cubic Nb-Rh compound NbRh<sub>7</sub> (space group Fm-3m) was studied in DFT-r2SCAN, where its current spin polarization P (majority minus minority) equals 0.00 %, its lowest Drude plasma frequency in any crystal direction equals 6.53 eV, its intraband plasma frequency maximised over crystal directions equals 6.53 eV, its ρλ figure of merit equals 6.4 10⁻¹⁶ Ω m², its best-axis ρλ product equals 6.4 10⁻¹⁶ Ω m² and its highest ρλ among the transport axes equals 6.4 10⁻¹⁶ Ω m².

Co7Ni3 (space group Amm2) was studied in DFT-r2SCAN, where its current spin polarization P (majority minus minority) equals 77 %, its lowest Drude plasma frequency in any crystal direction equals 6.20 eV, its intraband plasma frequency maximised over crystal directions equals 6.23 eV, its ρλ figure of merit equals 8.9 10⁻¹⁶ Ω m², its best-axis ρλ product equals 7.8 10⁻¹⁶ Ω m² and its highest ρλ among the transport axes equals 9.5 10⁻¹⁶ Ω m².

Within DFT-r2SCAN, BaNi2Al9 (space group P6/mmm) is found to have a current spin polarization P (majority minus minority) of 0.00 %, a lowest Drude plasma frequency in any crystal direction of 3.78 eV, an intraband plasma frequency maximised over crystal directions of 4.32 eV, a ρλ figure of merit of 19.6 10⁻¹⁶ Ω m², a best-axis ρλ product of 16.7 10⁻¹⁶ Ω m² and a highest ρλ among the transport axes of 21.5 10⁻¹⁶ Ω m².

cubic Sc-Ni-Ga compound ScNi<sub>2</sub>Ga (space group Fm-3m) was studied in DFT-r2SCAN, where its current spin polarization P (majority minus minority) equals 0.00 %, its lowest Drude plasma frequency in any crystal direction equals 5.39 eV, its intraband plasma frequency maximised over crystal directions equals 5.39 eV, its ρλ figure of merit equals 8.8 10⁻¹⁶ Ω m², its best-axis ρλ product equals 8.8 10⁻¹⁶ Ω m² and its highest ρλ among the transport axes equals 8.8 10⁻¹⁶ Ω m².

Rh5InAl4 (space group P4/mmm) was studied in DFT-r2SCAN, where its current spin polarization P (majority minus minority) equals 0.00 %, its lowest Drude plasma frequency in any crystal direction equals 4.51 eV, its intraband plasma frequency maximised over crystal directions equals 4.66 eV, its ρλ figure of merit equals 18.3 10⁻¹⁶ Ω m², its best-axis ρλ product equals 16.7 10⁻¹⁶ Ω m² and its highest ρλ among the transport axes equals 19.2 10⁻¹⁶ Ω m².

Within DFT-r2SCAN, Mn3Al2Ge (space group Cmmm) is found to have a current spin polarization P (majority minus minority) of 0.00 %, a lowest Drude plasma frequency in any crystal direction of 3.14 eV, an intraband plasma frequency maximised over crystal directions of 4.15 eV, a ρλ figure of merit of 16.0 10⁻¹⁶ Ω m², a best-axis ρλ product of 12.3 10⁻¹⁶ Ω m² and a highest ρλ among the transport axes of 23.0 10⁻¹⁶ Ω m².

Sc3PtCu2 (space group P-3m1) was studied in DFT-r2SCAN, where its current spin polarization P (majority minus minority) equals 0.00 %, its lowest Drude plasma frequency in any crystal direction equals 4.17 eV, its intraband plasma frequency maximised over crystal directions equals 4.25 eV, its ρλ figure of merit equals 12.7 10⁻¹⁶ Ω m², its best-axis ρλ product equals 12.4 10⁻¹⁶ Ω m² and its highest ρλ among the transport axes equals 12.9 10⁻¹⁶ Ω m².

Within DFT-r2SCAN, monoclinic Mn-Ni-Ga compound MnNi<sub>3</sub>Ga (space group C2/c) is found to have a current spin polarization P (majority minus minority) of 0.00 %, a lowest Drude plasma frequency in any crystal direction of 1.99 eV, an intraband plasma frequency maximised over crystal directions of 4.63 eV, a ρλ figure of merit of 13.3 10⁻¹⁶ Ω m², a best-axis ρλ product of 8.8 10⁻¹⁶ Ω m² and a highest ρλ among the transport axes of 37.5 10⁻¹⁶ Ω m².

Within DFT-r2SCAN, trigonal Fe-Co-Al compound Fe<sub>2</sub>Co<sub>3</sub>Al (space group P-3m1) is found to have a current spin polarization P (majority minus minority) of 100 %, a lowest Drude plasma frequency in any crystal direction of 4.80 eV, an intraband plasma frequency maximised over crystal directions of 5.88 eV, a ρλ figure of merit of 15.4 10⁻¹⁶ Ω m², a best-axis ρλ product of 13.8 10⁻¹⁶ Ω m² and a highest ρλ among the transport axes of 19.9 10⁻¹⁶ Ω m².

orthorhombic Zr-Fe-Al compound ZrFeAl (space group Amm2) was studied in DFT-r2SCAN, where its current spin polarization P (majority minus minority) equals 3 %, its lowest Drude plasma frequency in any crystal direction equals 2.25 eV, its intraband plasma frequency maximised over crystal directions equals 2.48 eV, its ρλ figure of merit equals 22.3 10⁻¹⁶ Ω m², its best-axis ρλ product equals 20.1 10⁻¹⁶ Ω m² and its highest ρλ among the transport axes equals 26.2 10⁻¹⁶ Ω m².

Within DFT-r2SCAN, monoclinic Co<sub>3</sub>AlSi<sub>5</sub> (cobalt aluminum silicide) (space group C2/c) is found to have a current spin polarization P (majority minus minority) of 0.00 %, a lowest Drude plasma frequency in any crystal direction of 4.71 eV, an intraband plasma frequency maximised over crystal directions of 5.44 eV, a ρλ figure of merit of 11.7 10⁻¹⁶ Ω m², a best-axis ρλ product of 10.0 10⁻¹⁶ Ω m² and a highest ρλ among the transport axes of 13.1 10⁻¹⁶ Ω m².

Within DFT-r2SCAN, cubic Li-Ir-Al compound LiIr<sub>4</sub>Al<sub>3</sub> (space group Im-3m) is found to have a current spin polarization P (majority minus minority) of 0.00 %, a lowest Drude plasma frequency in any crystal direction of 6.73 eV, an intraband plasma frequency maximised over crystal directions of 6.73 eV, a ρλ figure of merit of 10.7 10⁻¹⁶ Ω m², a best-axis ρλ product of 10.7 10⁻¹⁶ Ω m² and a highest ρλ among the transport axes of 10.7 10⁻¹⁶ Ω m².